First-principles data

Task: estimate the r2SCAN result for Br substituting for S in HgZn3S4 (P-43m) (1 in 16).
Answer: a-axis length 5.576 Å, average of the 4 shortest interatomic distances from the doping site 2.742 Å and relative change in volume per atom 3.044 %

Task: estimate the PET-MAD-S 1.6 (machine-learned potential) result for As1 Na2 Rb1 (No. 59) (remark: doubtful: it relaxed to a cell whose proportions differ from the given one's by over 8%).
Answer: polycrystalline shear modulus in the Voigt-Reuss-Hill approximation 8.89 GPa, aggregate Young's modulus Y (VRH) 22.44 GPa, highest Γ-point phonon frequency of the simulation cell 214.1 cm⁻¹, polycrystalline Poisson's ratio ν (Hill average) 0.262, speed of sound (longitudinal, polycrystalline) 3.155 km/s and transverse elastic wave velocity in the polycrystal 1.793 km/s

Task: estimate the optB86b-vdW result for Mo3 S2 Se2 Te2 (No. 8) (remark: doubtful: it includes the strain energy of another functional's geometry).
Answer: enthalpy of mixing ΔH_mix from the Cm end members Mo3S4Te2 and Mo3Se4Te2 6.919 meV/atom

Q: What does PBEsol give for Al7 As3 P4 (No. 146)?
A: The bulk modulus is 80 GPa.

Q: What does HSE06 give for Co substituting for Pt (site 2 of 3) in La3Pt4 (R-3) (1 in 16)?
A: The substitution energy E_sub is 3.18 eV.

Q: What does r2SCAN give for Al2 Mo3 Ta1 W2 (No. 107)?
A: The transverse elastic wave velocity in the polycrystal is 2.422 km/s and the Debye temperature from elastic constants is 323.4 K.

Q: What does LDA give for Hg substituting for Zn (site 1 of 2) in CdZn2S3 (R3m) (1 in 8) (remark: doubtful: it includes the strain energy of another functional's geometry)?
A: The substitution energy E_sub is 1.34 eV.

Task: estimate the HSE06 result for a (010)-oriented As1 Cs2 Tl1 surface (No. 38) (8.4 Å slab).
Answer: surface energy σ 0.28 J m⁻²

Task: estimate the PBEsol result for a neutral Al monovacancy (VAl) (next to 9 Al and 3 Cu) in Al10 Cu1 Mo1 (No. 2) (calculated in a cell of 36 atoms).
Answer: N(E) within ~0.4 eV of EF 0.475 states/eV per atom

Task: estimate the PBEsol result for the (001) surface of NaSO2 (P2/c) (11.5 Å film).
Answer: work function 3.90 eV

Task: estimate the r2SCAN result for Cu1 Sn1 Zr1 (No. 186).
Answer: a-axis length 4.449 Å, length of lattice vector c 6.571 Å, crystal density 8.064 g/cm^3, mean nearest-neighbor separation 2.689 Å and shortest interatomic distance 2.609 Å

Q: What does v2-sregTM give for a (11-20)-oriented slab of Ag1 Cu1 Sr1 (around 11 angstroms thick, outermost silver swapped out for gold)?
A: The work function is 3.23 eV.